| Compound | Symmetry | System | Method | Remark | Result |
|---|---|---|---|---|---|
| amorphous In-Ga-Zn oxide (In:Ga:Zn = 3:2:1) | - | O atom (bonded to 2 In and 2 Ga; 3.00 Å from the defect) at an O vacancy (charge +2; the missing O was bonded to 1 In and 2 Ga; nearest metals In at 2.2 Å, Ga at 2.4 Å, Ga at 3.2 Å, In at 3.7 Å and Ga at 3.8 Å) | HSE06 on r2SCAN geometries | such values missed their lab check; a learned potential made the glass | quadrupole coupling C_Q of ¹⁷O -3.86 MHz |
| α-cristobalite SiO$_2$ cut along the (101) plane and hydroxylated to 4.9 Q³ Si–OH groups per nm² | - | etch step (*NH)(*O)2SiF + HF(g) + HF(g) → (*NH)(*O)SiF2 + *OH + HF(g) (HF breaking the Si-O back bond, with a second HF as the proton's relay; NH in place of one of the site's O neighbours), 1.63 nm² cell | transition-state theory on HSE06-D3(BJ)//r2SCAN+rVV10 with a CCSD(T) cluster correction | r2SCAN+rVV10 missed its lab check on barriers; a higher saddle may lie on the way | log10 of the rate constant of crossing the barrier in s⁻¹ (from the adsorbed state, 25 °C) -18.5; log10 of the rate constant of crossing the barrier in s⁻¹ (from the adsorbed state, 250 °C) -5.5; log10 of the rate constant of crossing the barrier in s⁻¹ (from the adsorbed state, 600 °C) 1.3 |
| zinc-blende ZnS | F-43m | interstitial H, charge -1, C2v symmetry, local vibrational mode: the 2nd highest of 3 | HSE06 at r2SCAN's lattice | - | harmonic wavenumber (64-site cell, one k-point) 1068 cm-1 |
| 2H-AlN | - | Tc$_{Al}$, charge -2, spin 2, about Cs symmetry, nucleus: Al with 4 N at 1.87 to 1.90 Å, 5.09 Å from the atom with the most spin, mean of 2 alike | PBEsol on HSE06 geometries | the isotropic part lacks core polarization | isotropic ²⁷Al hyperfine coupling a 5.05 MHz; axial ²⁷Al hyperfine coupling b (A∥ = a + 2b) 0.35 MHz |
| amorphous In-Ga-Zn-O (In:Ga:Zn = 2:1:1) | - | O atom (bonded to 3 In and 1 Ga; 3.32 Å from the defect) at an O vacancy holding one H (charge -1; as H on metal; the missing O was bonded to 1 In, 1 Ga and 1 Zn; nearest metals Ga at 1.5 Å, In at 1.9 Å, Zn at 2.4 Å, Ga at 3.4 Å and Ga at 3.6 Å) | LAK on r2SCAN geometries | such values missed their lab check; a learned potential made the glass; it may ionize in a larger cell; metals trap two of the electrons, and in HSE06 such forms are almost never as stable as charge +1 | quadrupole coupling C_Q of ¹⁷O -2.13 MHz |
| RuAl(110)/Pca2_1-Hf$_{0.5}$Zr$_{0.5}$O$_2$(001)/RuAl(110) heterostructure under short-circuit boundary conditions | - | 8 cation planes thick, ordered alloy, CsCl-type RuAl strained to fit the film, abrupt single-domain model, polarization counted from cubic fluorite, with 1 O removed for each outermost cation at its top interface | PBEsol on r2SCAN+rVV10 geometries | not checked against measurements; a band edge may be pinned at the Fermi level; such voltages were far off in lab checks, mostly with the wrong sign | built-in voltage (top electron barrier minus bottom, at zero displacement field) -0.66 V |
| conversion of adsorbed NH$_3$ and adsorbed fluorine into adsorbed NH$_2$ and adsorbed HF on Hf/N-terminated HfN(100) | - | - | rev-vdW-DF2 | this method missed its lab check; freeing the products takes more than this barrier; the path's real top is probably higher; only an estimate, as no saddle converged; a reactant or product has no intact minimum | activation barrier from the separately adsorbed reactants 1.72 eV |
| initially bare monoclinic HfO2(-111), then modified (O replaced by 2 F: 0.8 per nm²) | - | recoil ejection of HfF2 from the surface, kick along the outward normal to the group HfF2 as a whole with ligands that it shared with its neighbours, which has 5 Hf-O and 3 F-Hf bonds to the surface and whose Hf lies 1.23 Å below the highest atom, 1.31 nm² cell at 0 K, one trajectory after a recoil of 21.24 eV, the departing fragment being the kicked atoms with any ligands that hung on them, less any that have broken away | r2SCAN molecular dynamics | - | force pulling the departing fragment back (at 129.7 fs) 6.56 eV/Å; force pulling the departing fragment back (at 171.08 fs) 4.04 eV/Å; force pulling the departing fragment back (at 222.78 fs) 0.63 eV/Å |
| Ti diffusion along the Ir(111)/Si-terminated 3C-SiC(111) coincidence interface | - | matched at 4:3 surface cells, rotated by 30°, SiC strained by 1.9% and 1.9% | RPBE | the same calculation in r2SCAN missed its lab check; an idealized interface | segregation energy from its most stable site in bulk Ir (negative if bound) -0.18 eV |
| bare iridium (111) substrate | - | loss peak (mostly the umbrella of CH3 bonded to Al) in the infrared difference spectrum (after less before, reacting groups only, field normal to the surface, 20 cm-1 line width) of the step Cl* + AlMe2* → AlMe2Cl (earlier: AlMe2Cl monomer dissociates at its bond to Cl), 1.0 nm² cell | r2SCAN+rVV10 | not checked against measurements; the product may have lower forms | infrared intensity lost (per cell, as that of one line of the same height) 5.3 km/mol |
| wurtzite ZnO | P6$_3$mc | Ag$_{Zn}$-Na$_{Zn}$ associate, in its lowest form at each charge | HSE | not checked against measurements | transition level above the valence band top at a hydrostatic volume change of -1.5% (0/-1) 0.672 eV; transition level above the valence band top at a hydrostatic volume change of +1.5% (0/-1) 0.697 eV; transition level above the valence band top at -2% biaxial strain in the (001) plane (0/-1) 0.639 eV; transition level above the valence band top at -1% strain under uniaxial stress along [100] in the most favourable orientation (0/-1) 0.675 eV; transition level above the valence band top at +1% strain under uniaxial stress along [100] in the most favourable orientation (0/-1) 0.696 eV |
| fluorinated anatase TiO$_2$(101), with 10.3 F per nm² | - | reaction Ti* + 4 F* + 3 H(Me2amd)(g) → Ti vacancy + TiF(Me2amd)3(g) + 3 HF(g) (Me2amd = N,N'-dimethylacetamidinate) at a top Ti atom (originally bonded to 4 O and 2 F), 1.16 nm² cell | RPBE//r2SCAN+rVV10 | r2SCAN+rVV10 missed its lab check on which materials etch | overall reaction energy per atom removed 4.29 eV |
| the reaction Ti(HBr)NBr* → TiNBr* + HBr* on N/Ti-terminated TiN(100) | - | - | r2SCAN+rVV10//rev-vdW-DF2 | the same calculation in rev-vdW-DF2 missed its lab check; freeing the products takes more than this barrier; a reactant or product has no intact minimum | activation barrier from the adsorbed reactant 0.12 eV |
| alpha-Al$_2$O$_3$ | - | Li$_{Al}$, charge -1, spin 1/2, about C1 symmetry | PBEsol on HSE06 geometries | - | net spin on all the Al atoms -0.01 electrons; net spin on all the Li atoms 0.00 electrons; net spin on all the O atoms 1.00 electrons |
| β-Ga2O3 | C2/m | Be on Ga's site next to Cl on O's site, charge +1, spin 1/2, on the Ga site with 4 O at a mean 1.84 Å and the O site with 3 Ga at a mean 1.91 Å, about C1 symmetry, nucleus: Be with 3 O at 1.57 to 1.68 Å and 1 Cl at 2.15 Å, part of the defect, 1.68 Å from the atom with the most spin | HSE | - | principal ⁹Be hyperfine value (smallest in size) 0.71 MHz; principal ⁹Be hyperfine value (middle in size) 3.83 MHz; principal ⁹Be hyperfine value (largest in size) 4.36 MHz |
| amorphous indium gallium oxide with an atomic In:Ga ratio of 1:5 | - | Ga atom (with a share of the trapped electrons; neighbours O at 1.85, 1.86 and 1.90 Å; nearest metal In at 2.60 Å; 3.16 Å from the defect) at interstitial H (charge -1; as a hydroxyl; nearest metals Ga at 2.6 Å, In at 2.7 Å, Ga at 2.8 Å, Ga at 2.9 Å and Ga at 3.2 Å) | r²SCAN | such values missed their lab check; a learned potential made the glass; metals trap two of the electrons, and in HSE06 such forms are almost never as stable as charge +1; includes a lasting rearrangement of the glass | quadrupole coupling C_Q of ⁷¹Ga -16.5 MHz; field-gradient asymmetry η 0.88 |